{"compound": "PdN2O6", "system": "2D sheet", "method": "r2SCAN", "ionization energy [eV]": 7.28}
{"compound": "MgZrN2", "space_group": "Pnma", "system": "(100) slab, t_film = 9.6 Å", "method": "PBEsol", "ionization energy [eV]": 4.27}
{"compound": "AgZnAsO4", "space_group": "I-4", "system": "(100) surface, 5.0 Å film", "method": "TASK", "ionization energy [eV]": 6.45}
{"compound": "Ag2CrGaF8", "space_group": "Cmmm", "system": "(010) slab, t_film = 3.8 Å", "method": "HISS", "ionization energy [eV]": 8.91}